Compound & Space group & Method & Theoretical VBM–CBM gap [eV] \\
\hline
Cs2Sc2ZrS6 & C2/m & HSE06 & 2.47 \\
La2Ni12P5 & P21/m & r2SCAN & 0.00 \\